Relaxed structures from a DFT study of Mn substituting for Ti at the coincidence interface of C54 TiSi2(001) with bcc Ta(110)

They can include metastable forms and reference structures, such as a clean host or a free molecule. Learned potentials proposed many of the starting structures, and made any amorphous part.

A slab (MnSi72Ta60Ti35, net moment 1.8 μB), relaxed in r2SCAN with the first 33 atoms held:
168
Lattice="7.1153 4.1324 0 -7.2 12.3972 0 0 0 33.49" pbc="T T F"
Ta 2.035 4.507 12.971
Ta -0.79 9.544 13.303
Ta -2.353 11.867 13.297
Ta -1.022 14.981 13.343
Ta 0.564 1.54 13.354
Ta 3.406 1.986 13.377
Ta -0.773 4.052 13.422
Ta 4.842 4.965 13.412
Ta -2.115 6.433 13.356
Ta 0.659 7.025 13.376
Ta 3.507 7.469 13.354
Ta -3.633 8.828 13.431
Ta 0.491 12.584 13.43
Ta 2.095 10.055 13.56
Ta -5.242 11.346 13.56
Si 4.44 3.232 15.46
Si -0.367 5.791 15.47
Si -2.848 10.268 15.456
Si -0.292 11.151 15.455
Si 2.057 1.671 15.593
Ti 2.036 4.512 15.587
Si -3.042 7.256 15.608
Si 2.013 7.353 15.588
Si -0.079 14.169 15.589
Si -0.278 2.968 15.663
Ti 6.833 4.409 15.73
Si 4.355 6.055 15.655
Ti -0.439 8.493 15.702
Ti 4.353 8.743 15.731
Ti -2.695 12.928 15.699
Ti 1.993 12.774 15.815
Si 1.973 9.988 16.05
Si -5.097 11.433 16.051
Ta 1.314 2.972 6.508
Ta 4.163 3.527 6.512
Ta -0.099 5.486 6.513
Ta 2.75 6.041 6.508
Ta 5.59 6.573 6.518
Ta -1.557 7.955 6.533
Ta 1.311 8.522 6.532
Ta 4.16 9.088 6.517
Ta -2.995 10.424 6.543
Ta -0.142 10.983 6.544
Ta 2.704 11.539 6.54
Ta -4.448 12.887 6.53
Ta -1.579 13.453 6.53
Ta 1.274 14.001 6.539
Ta -0.18 16.454 6.516
Ta 0.605 1.456 8.72
Ta -0.817 3.963 8.71
Ta 2.033 4.506 8.686
Ta 4.882 5.051 8.708
Ta -2.239 6.445 8.747
Ta 0.606 7.007 8.721
Ta 3.459 7.557 8.721
Ta -0.834 9.474 8.75
Ta -2.303 11.934 8.748
Ta -3.742 14.402 8.718
Ta -0.898 14.964 8.743
Ta -3.698 8.911 8.772
Ta 2.022 10.036 8.767
Ta -5.159 11.373 8.765
Ta 0.561 12.497 8.771
Ta 1.278 2.922 10.995
Ta 4.162 3.523 11.012
Ta 6.998 4.079 11.043
Ta -0.097 5.489 11.017
Ta 2.787 6.09 10.993
Ta 5.591 6.574 11.049
Ta -1.533 7.944 11.043
Ta 4.183 9.068 11.049
Ta -1.605 13.463 11.037
Ta 1.333 8.558 11.071
Ta -3.013 10.414 11.061
Ta -0.126 10.993 11.063
Ta 2.705 11.528 11.111
Ta -4.469 12.851 11.069
Ta 1.272 14.013 11.108
Si 3.287 3.858 17.738
Si 0.789 5.183 17.748
Ti -1.566 14.872 17.745
Ti 0.884 2.439 17.835
Si -1.464 3.817 17.82
Si 5.543 5.22 17.807
Ti -1.56 6.549 17.764
Ti 3.196 6.598 17.831
Si 0.838 7.953 17.819
Si -1.629 9.276 17.807
Si -1.503 12.122 17.787
Si -3.961 13.464 17.808
Si -3.9 7.967 17.907
Ti -3.853 10.687 17.945
Si -6.332 12.126 17.945
Si 0.771 13.448 17.898
Si 3.2 9.301 17.955
Ti 0.725 10.72 17.954
Ti 3.226 2.473 19.937
Si 5.647 3.849 19.933
Si -1.601 13.469 19.916
Si 0.833 1.087 20.007
Si 0.895 3.872 19.966
Si -1.581 5.17 19.969
Si 3.165 5.171 19.95
Ti 0.838 6.56 19.975
Ti 5.587 6.583 19.988
Si -1.497 7.946 19.952
Si 3.242 7.952 20.024
Si -3.963 9.305 20.031
Si 0.785 9.274 20.013
Ti -1.553 10.701 19.956
Ti 3.195 10.703 20.03
Si -3.911 12.136 19.981
Si 0.842 12.112 20.026
Ti 0.808 14.849 20.015
Si -2.725 14.184 22.026
Si -0.297 1.787 22.126
Si 2.026 3.14 22.127
Ti -0.339 4.526 22.139
Ti 4.434 4.533 22.073
Si -2.676 5.879 22.148
Si 2.06 5.904 22.143
Ti -2.738 8.618 22.108
Ti 2.003 8.629 22.146
Si -5.097 10.031 22.126
Si -0.35 10.01 22.132
Si -2.788 11.36 22.061
Si 1.941 11.374 22.113
Ti -5.129 12.787 22.097
Ti -0.404 12.772 22.092
Si -0.434 15.548 22.103
Si -0.392 7.226 22.154
Si 4.389 7.287 22.163
Ti -2.73 12.778 24.134
Si -0.092 3.1 24.229
Si 4.389 3.098 24.167
Si 4.369 5.895 24.17
Si -2.995 7.256 24.19
Si -2.752 10.022 24.247
Si -5.15 11.391 24.235
Si -0.446 11.4 24.249
Ti 1.946 12.772 24.24
Si -0.292 14.183 24.192
Si 2.191 1.726 24.264
Ti 6.815 4.517 24.269
Si -0.29 5.862 24.307
Si 2.002 7.254 24.298
Ti -0.329 8.64 24.323
Si 2.013 10.067 24.265
Ti 2.093 4.527 24.367
Ti 4.368 8.64 24.396
Mn -1.567 14.767 26.008
Si -1.44 2.723 26.089
Si -1.851 6.702 26.103
Si 2.4 8.796 26.308
Si 3.561 3.643 26.425
Ti 3.265 6.371 26.395
Ti 0.636 6.831 26.424
Si -1.666 9.452 26.374
Ti -3.947 10.76 26.383
Ti 0.719 10.763 26.399
Si -6.414 11.745 26.373
Si -1.553 12.266 26.376
Si 0.695 13.427 26.438
Si -3.681 13.496 26.406
Ti 1.013 2.086 26.459
Si -4.152 8.086 26.537
Si 5.879 4.61 26.903
Si 1.504 4.512 27.094

A slab (MnSi72Ta60Ti35, net moment 1.6 μB), relaxed in r2SCAN with the first 33 atoms held:
168
Lattice="7.1153 4.1324 0 -7.2 12.3972 0 0 0 33.49" pbc="T T F"
Ta 2.035 4.507 12.971
Ta -0.79 9.544 13.303
Ta -2.353 11.867 13.297
Ta -1.022 14.981 13.343
Ta 0.564 1.54 13.354
Ta 3.406 1.986 13.377
Ta -0.773 4.052 13.422
Ta 4.842 4.965 13.412
Ta -2.115 6.433 13.356
Ta 0.659 7.025 13.376
Ta 3.507 7.469 13.354
Ta -3.633 8.828 13.431
Ta 0.491 12.584 13.43
Ta 2.095 10.055 13.56
Ta -5.242 11.346 13.56
Si 4.44 3.232 15.46
Si -0.367 5.791 15.47
Si -2.848 10.268 15.456
Si -0.292 11.151 15.455
Si 2.057 1.671 15.593
Ti 2.036 4.512 15.587
Si -3.042 7.256 15.608
Si 2.013 7.353 15.588
Si -0.079 14.169 15.589
Si -0.278 2.968 15.663
Ti 6.833 4.409 15.73
Si 4.355 6.055 15.655
Ti -0.439 8.493 15.702
Ti 4.353 8.743 15.731
Ti -2.695 12.928 15.699
Ti 1.993 12.774 15.815
Si 1.973 9.988 16.05
Si -5.097 11.433 16.051
Ta 1.314 2.972 6.508
Ta 4.163 3.527 6.511
Ta -0.099 5.486 6.513
Ta 2.75 6.041 6.508
Ta 5.59 6.573 6.518
Ta -1.557 7.955 6.532
Ta 1.312 8.522 6.531
Ta 4.16 9.089 6.517
Ta -2.995 10.424 6.543
Ta -0.142 10.983 6.543
Ta 2.704 11.539 6.54
Ta -4.448 12.887 6.529
Ta -1.579 13.453 6.53
Ta 1.275 14.002 6.538
Ta -0.18 16.454 6.515
Ta 0.605 1.456 8.72
Ta -0.817 3.963 8.709
Ta 2.033 4.507 8.686
Ta 4.882 5.051 8.707
Ta -2.239 6.445 8.746
Ta 0.606 7.007 8.72
Ta 3.459 7.557 8.721
Ta -0.834 9.474 8.749
Ta -2.303 11.934 8.747
Ta -3.742 14.402 8.717
Ta -0.898 14.964 8.743
Ta -3.698 8.911 8.771
Ta 2.022 10.036 8.766
Ta -5.159 11.373 8.764
Ta 0.561 12.497 8.77
Ta 1.278 2.923 10.995
Ta 4.162 3.523 11.012
Ta 6.998 4.079 11.043
Ta -0.098 5.489 11.017
Ta 2.788 6.09 10.993
Ta 5.591 6.574 11.049
Ta -1.533 7.944 11.043
Ta 4.183 9.068 11.049
Ta -1.605 13.463 11.036
Ta 1.332 8.558 11.07
Ta -3.012 10.414 11.061
Ta -0.126 10.994 11.063
Ta 2.705 11.528 11.11
Ta -4.469 12.851 11.068
Ta 1.272 14.013 11.108
Si 3.283 3.849 17.745
Si 0.79 5.174 17.741
Ti 0.877 2.432 17.837
Si -1.467 3.813 17.814
Si 5.54 5.208 17.81
Ti -1.558 6.552 17.759
Ti 3.195 6.594 17.826
Si 0.84 7.955 17.806
Si -1.63 9.291 17.796
Si -1.502 12.133 17.8
Si -3.97 13.465 17.819
Ti -1.571 14.867 17.758
Si -3.902 7.971 17.905
Si 3.206 9.304 17.946
Ti 0.726 10.73 17.949
Si 0.766 13.452 17.901
Ti -3.856 10.695 17.955
Si -6.33 12.121 17.951
Si 3.172 5.168 19.942
Ti 0.842 6.565 19.948
Si -1.506 7.958 19.931
Si -1.617 13.467 19.948
Si 0.828 1.084 20.018
Ti 3.23 2.467 19.966
Si 5.649 3.844 19.954
Si 0.886 3.867 19.962
Si -1.569 5.171 19.957
Ti 5.591 6.576 19.977
Si 3.251 7.948 20.002
Si -3.965 9.303 20.038
Si 0.787 9.271 19.982
Ti -1.568 10.708 19.963
Ti 3.19 10.704 20.02
Si -3.913 12.137 20.008
Si 0.84 12.115 20.031
Ti 0.807 14.842 20.029
Si -0.306 1.773 22.128
Si 1.997 3.143 22.114
Ti -0.34 4.546 22.141
Ti 4.399 4.506 22.092
Si -2.657 5.907 22.117
Si 2.054 5.923 22.119
Si -0.401 7.251 22.095
Si 4.372 7.25 22.113
Ti -2.721 8.611 22.118
Ti 2.014 8.647 22.102
Si -5.08 10.024 22.128
Si -0.333 10.031 22.079
Si -2.778 11.384 22.119
Si 1.957 11.378 22.118
Ti -5.149 12.776 22.123
Ti -0.387 12.777 22.12
Si -2.739 14.173 22.105
Si -0.449 15.511 22.12
Mn -0.317 8.71 24.084
Si 2.048 1.779 24.245
Si 4.36 3.129 24.24
Si 4.407 5.893 24.222
Si -0.326 6.002 24.246
Si -2.641 9.979 24.239
Si 2.034 10.029 24.243
Si -0.331 11.363 24.229
Si -0.385 3.129 24.26
Ti 1.986 4.539 24.304
Ti 6.808 4.475 24.279
Si -2.932 7.19 24.255
Si 1.979 7.31 24.262
Ti 4.357 8.633 24.301
Si -5.102 11.372 24.256
Ti -2.732 12.783 24.287
Ti 2.042 12.767 24.251
Si -0.307 14.148 24.26
Si -1.855 6.15 26.163
Si 5.439 5.112 26.323
Ti 0.401 7.385 26.315
Si 2.622 8.915 26.342
Si -1.42 9.347 26.324
Ti -3.793 10.662 26.33
Si -1.401 11.972 26.309
Ti -1.588 14.785 26.32
Ti 0.761 2.362 26.385
Si -1.528 3.58 26.375
Si 3.248 3.71 26.448
Ti 3.179 6.443 26.37
Ti 0.86 10.741 26.423
Si -6.164 11.931 26.379
Si -4.117 13.504 26.359
Si 0.831 13.46 26.427
Si -4.099 8.097 26.59
Si 1.212 4.822 26.903

A slab (MnSi72Ta60Ti35, net moment 3.2 μB), relaxed in r2SCAN with the first 33 atoms held:
168
Lattice="7.1153 4.1324 0 -7.2 12.3972 0 0 0 33.49" pbc="T T F"
Ta 2.035 4.507 12.971
Ta -0.79 9.544 13.303
Ta -2.353 11.867 13.297
Ta -1.022 14.981 13.343
Ta 0.564 1.54 13.354
Ta 3.406 1.986 13.377
Ta -0.773 4.052 13.422
Ta 4.842 4.965 13.412
Ta -2.115 6.433 13.356
Ta 0.659 7.025 13.376
Ta 3.507 7.469 13.354
Ta -3.633 8.828 13.431
Ta 0.491 12.584 13.43
Ta 2.095 10.055 13.56
Ta -5.242 11.346 13.56
Si 4.44 3.232 15.46
Si -0.367 5.791 15.47
Si -2.848 10.268 15.456
Si -0.292 11.151 15.455
Si 2.057 1.671 15.593
Ti 2.036 4.512 15.587
Si -3.042 7.256 15.608
Si 2.013 7.353 15.588
Si -0.079 14.169 15.589
Si -0.278 2.968 15.663
Ti 6.833 4.409 15.73
Si 4.355 6.055 15.655
Ti -0.439 8.493 15.702
Ti 4.353 8.743 15.731
Ti -2.695 12.928 15.699
Ti 1.993 12.774 15.815
Si 1.973 9.988 16.05
Si -5.097 11.433 16.051
Mn 1.998 10.041 4.538
Ta 1.319 2.975 6.509
Ta 4.162 3.529 6.516
Ta -0.078 5.487 6.499
Ta 2.781 6.028 6.489
Ta 5.612 6.57 6.502
Ta -1.551 7.952 6.499
Ta 1.285 8.458 6.547
Ta 4.14 9.098 6.474
Ta -3.011 10.421 6.529
Ta -0.116 10.974 6.497
Ta -4.449 12.883 6.531
Ta -1.597 13.455 6.515
Ta 1.248 14.015 6.518
Ta -0.177 16.452 6.518
Ta 2.734 11.601 6.562
Ta 0.607 1.457 8.724
Ta -0.816 3.961 8.699
Ta 2.036 4.505 8.689
Ta 4.887 5.052 8.705
Ta -2.232 6.44 8.74
Ta 0.602 6.99 8.743
Ta 3.468 7.553 8.712
Ta -0.836 9.476 8.742
Ta -2.301 11.934 8.735
Ta -3.741 14.402 8.722
Ta -0.899 14.962 8.741
Ta -3.689 8.927 8.794
Ta 2.023 10.035 8.776
Ta -5.16 11.373 8.767
Ta 0.556 12.502 8.759
Ta 1.281 2.921 10.998
Ta 4.164 3.522 11.013
Ta 6.997 4.078 11.043
Ta -0.102 5.485 11.015
Ta 2.789 6.09 10.992
Ta 5.591 6.576 11.047
Ta -1.533 7.944 11.041
Ta 4.18 9.069 11.044
Ta -1.604 13.462 11.034
Ta 1.334 8.558 11.071
Ta -3.009 10.419 11.059
Ta -0.12 10.993 11.057
Ta 2.705 11.528 11.113
Ta -4.471 12.852 11.07
Ta 1.272 14.014 11.107
Si 3.288 3.849 17.738
Si 0.788 5.182 17.744
Ti -1.568 14.865 17.75
Ti 0.881 2.432 17.827
Si -1.467 3.811 17.807
Si 5.545 5.211 17.803
Ti -1.561 6.553 17.754
Ti 3.197 6.596 17.828
Si 0.842 7.955 17.823
Si -1.627 9.286 17.805
Si -1.501 12.126 17.798
Si -3.967 13.466 17.815
Si -3.897 7.97 17.907
Si -6.332 12.124 17.947
Si 0.767 13.449 17.902
Si 3.199 9.299 17.953
Ti -3.854 10.693 17.953
Ti 0.729 10.72 17.965
Si 5.651 3.845 19.933
Si 0.896 3.861 19.944
Si -1.581 5.169 19.934
Si 3.176 5.168 19.936
Si -1.502 7.952 19.941
Si -1.6 13.468 19.941
Si 0.835 1.089 20.004
Ti 3.234 2.472 19.957
Ti 0.832 6.554 19.975
Ti 5.585 6.578 19.97
Si 3.232 7.947 20.022
Si -3.965 9.305 20.04
Si 0.774 9.272 20.032
Ti -1.55 10.704 19.967
Ti 3.178 10.706 20.024
Si -3.91 12.143 19.991
Si 0.838 12.129 20.04
Ti 0.824 14.848 20.024
Si -0.29 1.81 22.102
Si 2.003 3.151 22.132
Ti -0.354 4.514 22.092
Ti 4.424 4.522 22.074
Si -2.676 5.844 22.081
Si 2.063 5.856 22.125
Si -0.4 7.232 22.137
Si 4.36 7.236 22.125
Ti -2.72 8.613 22.115
Si -5.081 10.033 22.146
Si -2.766 11.395 22.079
Si 1.936 11.403 22.128
Ti -5.129 12.798 22.11
Ti -0.403 12.761 22.144
Si -2.739 14.183 22.065
Si -0.425 15.55 22.081
Ti 2.005 8.631 22.155
Si -0.331 10.044 22.182
Si -2.974 7.154 24.143
Si 4.402 3.125 24.204
Ti 6.845 4.53 24.218
Si -0.285 5.855 24.208
Si 4.456 5.857 24.238
Si -2.763 10.049 24.167
Ti -2.72 12.796 24.194
Si -0.359 14.218 24.19
Si 2.127 1.782 24.271
Si -0.359 3.159 24.257
Si 1.978 7.161 24.263
Ti 4.261 8.61 24.331
Si 1.921 10.131 24.287
Si -5.146 11.421 24.251
Ti 2.07 12.814 24.321
Ti 2.016 4.52 24.397
Ti -0.339 8.617 24.35
Si -0.221 11.426 24.42
Si -1.881 6.204 26.071
Si 2.044 8.689 26.146
Si -1.359 10.038 26.2
Si 5.607 5.154 26.337
Si -3.108 8.293 26.281
Ti -3.902 10.738 26.331
Si 0.731 13.718 26.282
Ti -1.51 14.885 26.338
Ti 0.829 2.395 26.386
Si -1.463 3.639 26.358
Si 3.492 3.722 26.426
Ti 3.297 6.465 26.397
Ti 0.555 6.676 26.412
Si -6.179 12.137 26.398
Si -3.88 13.46 26.376
Si -1.669 12.373 26.52
Si 1.643 4.647 27.315
